amorphous InGaO_x (In/Ga = 2/1), O atom (bonded to 3 In and 1 Ga at 1.84 to 2.34 Å), defect-free, quenched sample 5 by LAK on r2SCAN geometries (remark: such values missed their lab check; a learned potential made the glass) -> nuclear quadrupole coupling constant C_Q of ¹⁷O 2.23 MHz
amorphous InGaO_x (In/Ga = 1/2), O atom (bonded to 2 In and 2 Ga; 2.51 Å from the defect) at an O vacancy (charge +2; the missing O was bonded to 1 In and 2 Ga; nearest metals Ga at 2.1 Å, Ga at 2.2 Å, In at 2.9 Å, In at 3.3 Å and Ga at 3.4 Å) by LAK on r2SCAN geometries (remark: such values missed their lab check; a learned potential made the glass) -> nuclear quadrupole coupling constant C_Q of ¹⁷O 1.59 MHz
amorphous InGaO_x (In/Ga = 1/5), O atom (bonded to 2 In and 2 Ga; 2.47 Å from the defect) at interstitial H (charge -1; as H on metal; nearest metals Ga at 1.7 Å, In at 1.8 Å, Ga at 2.3 Å, In at 2.8 Å and Ga at 3.6 Å) by HSE06 on r2SCAN geometries (remark: such values missed their lab check; a learned potential made the glass; usually not the lowest form at this charge) -> nuclear quadrupole coupling constant C_Q of ¹⁷O 1.56 MHz
am-In2O3, O atom (neighbours In at 2.08 Å (which has 5 O), In at 2.16 Å (5 O), In at 2.23 Å (5 O), In at 2.24 Å (4 O); 2.61 Å from the defect) at an O vacancy (charge 0; the missing O was bonded to 4 In; nearest metals In at 1.7 Å, In at 2.0 Å, In at 2.3 Å, In at 2.7 Å and In at 3.4 Å) by HSE06 on r2SCAN geometries (remark: such values missed their lab check; a learned potential made the glass) -> nuclear quadrupole coupling constant C_Q of ¹⁷O -1.85 MHz, ηQ 0.39
amorphous 1:2:1 indium-gallium-zinc oxide, O atom (bonded to 1 In and 2 Ga; 2.96 Å from the defect) at an O vacancy holding one H (charge +1; as H on metal; the missing O was bonded to 1 In and 2 Ga; nearest metals Ga at 1.7 Å, In at 2.7 Å, Ga at 2.9 Å, Ga at 3.0 Å and Zn at 3.1 Å) by LAK on r2SCAN geometries (remark: such values missed their lab check; a learned potential made the glass) -> nuclear quadrupole coupling constant C_Q of ¹⁷O 5.39 MHz
amorphous In-Zn oxide (In:Zn = 5:1), O atom (bonded to 4 In; 3.87 Å from the defect) at an O vacancy holding one H (charge +1; as H on metal; the missing O was bonded to 2 In and 2 Zn; nearest metals Zn at 1.9 Å, In at 2.2 Å, In at 2.3 Å, Zn at 2.7 Å and In at 3.8 Å) by LAK on r2SCAN geometries (remark: such values missed their lab check; a learned potential made the glass) -> nuclear quadrupole coupling constant C_Q of ¹⁷O 2.28 MHz
amorphous In-Zn oxide (In:Zn = 1:2), O atom (bonded to 4 In at 2.13 to 2.53 Å), defect-free, quenched sample 3 by LAK on r2SCAN geometries (remark: such values missed their lab check; a learned potential made the glass) -> nuclear quadrupole coupling constant C_Q of ¹⁷O 2.15 MHz
amorphous GaZnO_x (Ga/Zn = 2/1), O atom (bonded to 1 Ga and 3 Zn at 1.83 to 2.04 Å), defect-free, quenched sample 6 by r2SCAN with semicore states (remark: such values missed their lab check; a learned potential made the glass) -> nuclear quadrupole coupling constant C_Q of ¹⁷O -2.58 MHz
amorphous 2:1:3 indium-gallium-zinc oxide, O atom (bonded to 2 In, 1 Ga and 1 Zn; 2.81 Å from the defect) at an O vacancy with one H 3.6 Å away (charge -1; as H on metal; the missing O was bonded to 1 In, 2 Ga and 1 Zn; the metals nearest to the vacant site are Ga at 1.3 Å, In at 1.7 Å, Zn at 2.7 Å, Ga at 3.1 Å and Zn at 3.3 Å) by LAK on r2SCAN geometries (remark: such values missed their lab check; a learned potential made the glass; metals trap two of the electrons, and in HSE06 such forms are almost never as stable as charge +1) -> nuclear quadrupole coupling constant C_Q of ¹⁷O 2.40 MHz
amorphous 10:1:1 indium-gallium-zinc oxide, O atom (bonded to 2 In, 1 Ga and 1 Zn; 3.49 Å from the defect) at an O vacancy holding one H (charge +1; as H on metal; the missing O was bonded to 2 In and 1 Ga; nearest metals In at 1.8 Å, In at 2.2 Å, Ga at 2.8 Å, In at 3.2 Å and In at 3.6 Å) by LAK on r2SCAN geometries (remark: such values missed their lab check; a learned potential made the glass) -> nuclear quadrupole coupling constant C_Q of ¹⁷O 3.60 MHz
amorphous GaZnO_x (Ga/Zn = 1/1), O atom (bonded to 2 Ga and 1 Zn at 1.84 to 1.94 Å), defect-free, quenched sample 7 by r2SCAN with semicore states (remark: such values missed their lab check; a learned potential made the glass) -> nuclear quadrupole coupling constant C_Q of ¹⁷O 4.09 MHz
amorphous InZnO_x (In/Zn = 1/5), O atom (bonded to 1 In and 3 Zn; 3.42 Å from the defect) at an O vacancy (charge +2; the missing O was bonded to 4 Zn; nearest metals Zn at 1.9 Å, Zn at 2.0 Å, Zn at 2.1 Å, Zn at 2.9 Å and Zn at 3.3 Å) by HSE06 on r2SCAN geometries (remark: such values missed their lab check; a learned potential made the glass) -> nuclear quadrupole coupling constant C_Q of ¹⁷O 2.69 MHz